Simulation summary

(111) surface of TiN with a full NH overlayer where the next nitrogen layer would lie, Cl atom (in ClF, which has no bond to the surface; bonded to F; accepting 2 H bonds from N) of reacted ClF3 (split into ClF2 (on Ti) and F (on Ti)), coverage 1.08 per nm² by r2SCAN+rVV10 (remark: an idealized termination; other products may be lower) -> bond length d(Cl-F) 1.70 Å, shortest H···acceptor distance among hydrogen bonds accepted from N 2.49 Å, vertical offset Δz from the highest non-H atom of the pre-adsorption surface 3.0 Å
m-HfO2, pair made of magnesium incorporated on the hafnium sublattice and a copper interstitial (Mg_Hf–Cu_i), charge +2, spin 1/2, about C1 symmetry, nucleus: O with 2 Hf at 2.12 to 2.17 Å and 1 Mg at 2.15 Å, with the most spin by PBEsol on HSE06 geometries -> isotropic hyperfine parameter a for ¹⁷O -19.8 MHz, anisotropic part b of the ¹⁷O hyperfine interaction (A∥ = a_iso + 2b) -77.5 MHz, electric quadrupole interaction constant eQV_zz/h of O-17 -8.74 MHz, spin density integrated over the atom's Voronoi cell 0.522 electrons
hexagonal La2O3, boron incorporated on the lanthanum sublattice (B_La) by HSE06 hybrid DFT (remark: this charge state isn't settled) -> distance between B and its nearest neighbor O in the +4 charge state 1.37 Å, off-center distance of the B dopant, charge state +4 1.28 Å, distance between B and its nearest neighbor O in the +3 charge state 1.37 Å, off-center distance of the B dopant, charge state +3 1.24 Å, distance between B and its nearest neighbor O in the +2 charge state 1.38 Å, off-center distance of the B dopant, charge state +2 1.26 Å
an extra N atom in amorphous Ir45Ta55, in one cell, at the most stable site, with nearby atoms Ta 2.07, Ta 2.08, Ta 2.16, Ta 2.21, Ta 2.29, Ta 2.42 Å away, without zero-point energy by RPBE on rescaled r2SCAN geometries (remark: not checked against measurements; a learned potential made the glass) -> dissolution energy per atom from gaseous N2 at the most stable site -1.54 eV
cubic In2O3, pair made of silicon incorporated on the indium sublattice and zinc incorporated on the indium sublattice (Si_In–Zn_In), charge +1, spin 1/2, on the In site with 6 O at a mean 2.19 Å and the In site with 6 O at a mean 2.19 Å, about C1 symmetry, nucleus: In with 6 O at 2.12 to 2.33 Å, 2.12 Å from the atom with the most spin by DD-PBE0 on HSE06 geometries (remark: a lower, rearranged state exists) -> ¹¹⁵In nuclear quadrupole coupling constant -85.5 MHz, spin density integrated over the atom's Voronoi cell -0.009 electrons
cubic Y2O3 in Ia-3, no. 206, pair made of zirconium incorporated on the yttrium sublattice and a vacant yttrium site (Zr_Y–Va_Y), charge -1, spin 1/2, on the Y site with 6 O at a mean 2.28 Å and the Y site with 6 O at a mean 2.28 Å, about C1 symmetry by r2SCAN on HSE06 geometries (remark: this charge is never the stable one) -> total spin population on the O atoms 1.03 electrons, total spin population on the Y atoms -0.03 electrons, total spin population on the Zr atoms 0.00 electrons
Ir growth on Ir(111) by thermal ALD with alternating pulses of Ir(Cp)(COD) and O3, doses: 10 Pa for 2 s then 100 Pa for 10 s, with 5 s purges, cod: 1,5-cyclooctadiene by a mean-field microkinetic model on optB88-vdW//rev-vdW-DF2 (worse than guessing on published processes) (remark: this model missed its lab check; the model has no sink for the precursor's carbon, so any that stays limits growth; saturation is unsure, as dense layers rebuild the surface) -> lower bound of the atomic layer deposition temperature window, scanned over 50–400 °C 300 °C
Ru in P63/mmc, no. 194, ordered alloy formed by replacing 1 out of every 16 Ru atoms with Ga, neutral Ru15Ga cell of symmetry P-6m2, in tension along [0001], other stresses relaxed by r2SCAN meta-GGA (remark: run without spin, though a magnetic state lies lower at the highest stress) -> d(Ru–Ru) (most elongated Ru–Ru bond, tensile strain ε = 0%) 2.636 Å, d(Ru–Ru) (most elongated Ru–Ru bond, tensile strain ε = 1%) 2.651 Å, d(Ru–Ru) (most elongated Ru–Ru bond, tensile strain ε = 2.5%) 2.676 Å, d(Ru–Ru) (most elongated Ru–Ru bond, tensile strain ε = 5%) 2.721 Å, d(Ru–Ru) (most elongated Ru–Ru bond, tensile strain ε = 7.5%) 2.784 Å, d(Ru–Ru) (most elongated Ru–Ru bond, tensile strain ε = 10%) 2.887 Å
amorphous Ga-Zn oxide (Ga:Zn = 1:1), O atom (bonded to 1 Ga and 2 Zn; 3.28 Å from the defect) at interstitial H (charge -1; as a hydroxyl; nearest metals Zn at 2.5 Å, Ga at 2.5 Å, Zn at 2.5 Å, Ga at 2.6 Å and Ga at 3.0 Å) by r2SCAN meta-GGA (remark: such values missed their lab check; a learned potential made the glass; metals trap two of the electrons; includes a lasting rearrangement of the glass) -> C_Q(¹⁷O) 5.05 MHz, quadrupole asymmetry parameter η 0.37
GaAs, iron interstitial (Fe_i), in its lowest form at each charge by DD-r2SCAN -> lowest principal elastic dipole moment at charge +1 and E_F = E_v (positive sign: defect expands the lattice) 3.8 eV, intermediate principal component of the defect elastic dipole in charge state +1, Fermi energy at the valence-band maximum, positive for a defect that expands the host 3.8 eV, largest principal value of the elastic dipole tensor in charge state +1 with the Fermi level at the VBM (positive for lattice expansion) 5.0 eV
threefold-coordinated C atom (Si_3≡C•) near the interface of SiO2 on polar 4H-SiC faces, 0.8 Å into the 4H-SiC from interface 2, the C face, (000-1), of 4H-SiC against SiO2, total charge +1, reaction: C-F → bare C + F in a nearby bond by HISS (remark: one path at one site in one model; a doubtful saddle; an unconfirmed saddle; not checked against measurements) -> energy of the transition state relative to the neutral passivated site alone and a hole at the valence edge of 4H-SiC 3.80 eV
amorphous ternary oxide containing indium and gallium in a mole ratio of 1 to 2, Ga atom (bonded to 4 O; to 5 O without the defect; 2.32 Å from the defect) at an O vacancy (charge 0; the missing O was bonded to 3 Ga; nearest metals Ga at 1.4 Å, Ga at 1.6 Å, Ga at 2.3 Å, In at 3.2 Å and In at 3.7 Å) by HSE06 on r2SCAN geometries (remark: such values missed their lab check; a learned potential made the glass; includes a lasting rearrangement of the glass) -> ⁷¹Ga C_Q -19.2 MHz
hydroxylated rutile SnO2(110) with 4.7 terminal and 4.7 bridging OH per nm², surface Sn atom (bonded to 5 O, and to N of the adsorbate; 1.9 Å below the adsorbate-free surface's top heavy atom) beside the adsorbed product of the step OH* + N2H4 → NHNH2* + H2O, coverage 0.78 per nm² by HSE06 ΔSCF on r2SCAN+rVV10 geometries (remark: its lab check passed, but had no case like this; the product may have lower forms) -> Sn 3d5/2 BE shift from the substrate signal -0.07 eV
zircon-type HfSiO4, cadmium incorporated on the silicon sublattice (Cd_Si) by HSE06 hybrid DFT (remark: a further charge may be stable) -> maximum stable charge state, q_max 2 e, q_min (lowest stable charge state) -4 e
ZrSiO4 in I41/amd, no. 141, pair made of nitrogen incorporated on the oxygen sublattice and nitrogen incorporated on the oxygen sublattice (N_O–N_O), charge -1, spin 1/2, about C1 symmetry, nucleus: O with 1 Si at 1.62 Å and 2 Zr at 2.21 to 2.24 Å, 2.87 Å from the atom with the most spin by r2SCAN on HSE06 geometries (remark: this charge is never the stable one; in a test radical the isotropic part was over 25% off the all-electron value) -> isotropic hyperfine parameter a for ¹⁷O -8.42 MHz, anisotropic part b of the ¹⁷O hyperfine interaction (A∥ = a_iso + 2b) -2.96 MHz
Ni(111) (FM state) with Hf on one Ni site 4.0 Å deep by rev-vdW-DF2 -> height of the hafnium atom over the uppermost atoms of the pristine surface -3.94 Å, off-site displacement of Hf 0.07 Å, minimum Hf–Ni interatomic distance 2.51 Å, atoms-in-molecules (AIM) charge of hafnium 1.38 e, change in slab magnetic moment -3.9 μB, maximum host-atom displacement Δr_max 0.16 Å
bare (0001) surface of α-Al2O3, C atom (in C11H10Co2O5; bonded to 2 C and 2 Co) of the adsorbed product of the step CCTBA → CO* + C11H10Co2O5* (CCTBA dissociates at its Co-C bond), coverage 0.73 per nm² by HSE06 ΔSCF on r2SCAN+rVV10 geometries (remark: its lab check passed, but had no case like this; the product may have lower forms) -> binding energy E_b of the carbon 1s level with respect to the vacuum level of the surface without adsorbates (calibrated to one measured line) 289.72 eV
In on As's site near the interface of HfO2 on In-terminated InAs(001), 1.1 Å into the InAs from interface 2, the lower cation-terminated (001) face of InAs against HfO2, at a site bonded to 4 In, Fermi level at the VBM of InAs, against tetragonal In and grey As by r2SCAN meta-GGA (remark: one site in one model; includes a wider rearrangement of the stack; its depth differs with its charge; not checked against measurements) -> defect formation energy in charge state +1 1.84 eV
M-phase (P21/c) ZrO2 (001) film with 6 layers of metal ions and vacuum on both sides, 2×1 cell, bare, doped with 1 Ge for Zr per 54 Å² cell, dopants in the outermost cation layer by one-shot HSE06 on r2SCAN+rVV10 orbitals and geometries (remark: not checked against measurements) -> solution energy E_sol of Ge from rutile-type GeO2, with release of monoclinic ZrO2 -0.709 eV per Ge
low-cristobalite SiO2(101) (single-silanol coverage: 4.9 nm⁻²), band of the bend of OH bonded to Si (the higher in wavenumber of 2 such; one mode per cell) at the reacting site before the step Zn-O-H* + HfCl4 → Zn-O-HfCl3* + HCl (earlier: ZnMe2 binds at O-H and loses Me as CH4, then H2O replaces the grafted group's Me with OH, releasing CH4), 1.6 nm² cell by DFT (PBEsol) (remark: such values missed their lab check in r2SCAN+rVV10) -> harmonic wavenumber 1187 cm^-1
gaseous AlMe2Ph, name: dimethyl(phenyl)aluminium by binary-encounter-Bethe (BEB) theory on G0W0 levels//ωB97X-D3(BJ) (remark: not checked against measurements) -> electron-impact ionization rate constant (Maxwellian EEDF, T_e = 2 eV) 8.2e-16 m³/s, electron-impact ionization rate constant (Maxwellian EEDF, T_e = 3 eV) 6.1e-15 m³/s, electron-impact ionization rate constant (Maxwellian EEDF, T_e = 5 eV) 3.7e-14 m³/s, electron-impact ionization rate constant (Maxwellian EEDF, T_e = 10 eV) 1.8e-13 m³/s
glassy GeSe2, reaction Ge-Se + H2O → Ge-OH + H-Se of one molecule with one Ge-Se bond, at one 2.34 Å bond picked for a low transition state, with the attacked Ge bonded to 4 Se, and the leaving Se to 2 Ge at an angle of 103° to the bond by rev-vdW-DF2 on r2SCAN+rVV10 geometries (remark: the same calculation in r2SCAN+rVV10 missed its lab check on reaction energies; a learned potential made the glass) -> reaction energy ΔE referenced to the isolated molecule and the bare glass, negative if favorable 0.24 eV
clean (110) surface of molybdenum, Si atom (bonded to 2 H and 2 N, and to 4 Mo of the surface) of intact adsorbed SiH2(NEt2)2, coverage 0.65 per nm² by r2SCAN ΔSCF on r2SCAN+rVV10 geometries (remark: not checked against measurements; at best metastable, as a reacted form is lower) -> core-level Si 2p3/2 binding-energy shift (relative to Si bonded to 2 H and 2 N in gaseous SiH2(NEt2)2, after adding the adsorbate-free surface's work function) -0.79 eV, initial-state part of the Si 2p3/2 shift (relative to Si bonded to 2 H and 2 N in gaseous SiH2(NEt2)2, after adding the adsorbate-free surface's work function) 2.01 eV, final-state (screening) part of the Si 2p3/2 shift (relative to Si bonded to 2 H and 2 N in gaseous SiH2(NEt2)2, after adding the adsorbate-free surface's work function) -2.80 eV
clean (111) surface of rhodium, C atom (in CH3; bonded to 3 H, and to 2 Rh of the surface) of the adsorbed product of the step OMe* → O* + CH3* (earlier: OMe is adsorbed alone), coverage 1.01 per nm² by RPBE ΔSCF on r2SCAN+rVV10 geometries (remark: the product may have lower forms) -> C 1s core-level binding energy (CLBE, Fermi-level reference, aligned to one measured peak) 283.53 eV
amorphous In-Ga oxide (In:Ga = 2:1), O atom (of a hydroxyl; neighbours In at 2.11 Å (which has 6 O), In at 2.14 Å (6 O), In at 2.35 Å (6 O); H at 0.975 Å; 0.97 Å from the defect) at interstitial H (charge -1; as a hydroxyl; nearest metals In at 2.4 Å, In at 2.5 Å, In at 2.5 Å, In at 2.6 Å and Ga at 3.0 Å) by LAK ΔSCF on r2SCAN geometries (remark: a learned potential made the glass; metals trap two of the electrons, and in HSE06 such forms are almost never as stable as charge +1; includes a lasting rearrangement of the glass; without the cell's charged background, about 0.2 eV higher per unit of positive charge) -> ΔBE(O 1s) relative to the O mean in the defect-free film 1.47 eV
gas-phase transition state en route from OsO4 and HI to the addition product OsO3(OH)I, singlet path by ωB97X-D3(BJ) -> length of the breaking H–I bond 1.90 Å, Mayer bond order of the breaking H–I bond 0.52, length of the developing osmium–iodine bond 3.18 Å, forming-bond Os-I Mayer BO 0.43, length of the developing hydrogen–oxygen bond 1.19 Å, forming-bond H-O Mayer BO 0.46
β-ZrF4(100) with one extra ZrF4 unit, reaction Zr(OH)4* → Zr(OH)4(g) at the added Zr atom (originally bonded to 6 F), 1.54 nm² cell by HSE06-D3(BJ)//r2SCAN+rVV10 (remark: not checked against measurements) -> energy required for desorption of the etch product 2.84 eV
Si(OH)3-Si(SiH3)3 (Si cluster model), second transition state of Si-Si bond cleavage by F⁻ in aqueous solution, 3 further explicit waters, etchant at 1 mol/L, associative path; at this point: Si-Si breaks by B3LYP-D4/C-PCM (remark: the vibrations don't confirm a saddle) -> internuclear distance of the scissile Si–Si bond to the leaving group 3.003 Å, imaginary-mode frequency ν_i (magnitude) 17 cm^-1
GaN, pair made of calcium incorporated on the gallium sublattice and a lithium interstitial (Ca_Ga–Li_i), charge +1, spin 1/2, about Cs symmetry, nucleus: Ga with 4 N at 1.93 to 1.95 Å, 3.27 Å from the atom with the most spin by PBEsol on HSE06 geometries -> ⁶⁹Ga nuclear quadrupole coupling eQV_zz/h -3.25 MHz, spin density integrated over the atom's Voronoi cell -0.001 electrons
wurtzite AlN(0001) thin-film capacitor with its top and bottom Pt(111) electrodes shorted together, 8 cation planes thick, fcc Pt strained to fit the film, single domain, with 1/3 F added for each outermost cation at its top interface by RPBE on r2SCAN+rVV10 geometries (remark: not checked against measurements; an electrode reconstructed; an interface reacted) -> difference in average electron barrier height of the two interfaces (polarization up minus down) -0.12 eV, energy asymmetry between the polar states, E(P_up) − E(P_down) -0.08 J/m²
zincblende SiGe, pair made of phosphorus incorporated on the germanium sublattice and antimony incorporated on the silicon sublattice (P_Ge–Sb_Si), an ordered alloy, charge +1, spin 1/2, about C3v symmetry, nucleus: Si with 4 Ge at 2.39 to 2.40 Å, 9.64 Å from the atom with the most spin, mean of 3 alike by DD-PBE0 on HSE06 geometries -> spin density integrated over the atom's Voronoi cell 0.006 electrons
amorphous indium gallium zinc oxide with an atomic ratio of In:Ga:Zn = 2:1:2, O atom (neighbours Zn at 2.01 Å (which has 4 O), In at 2.07 Å (4 O), In at 2.23 Å (6 O), In at 2.30 Å (6 O); 3.77 Å from the defect) at an O vacancy holding one H (charge -1; as H on metal; the missing O was bonded to 2 In and 1 Ga; nearest metals Ga at 1.6 Å, In at 1.6 Å, In at 2.8 Å, Ga at 3.2 Å and Zn at 3.5 Å) by r2SCAN ΔSCF (remark: not checked against measurements; a learned potential made the glass; it may ionize in a larger cell; metals trap two of the electrons, and in HSE06 such forms are almost never as stable as charge +1; without the cell's charged background, about 0.2 eV higher per unit of positive charge) -> ΔBE(O 1s) relative to the O mean in the defect-free film 0.32 eV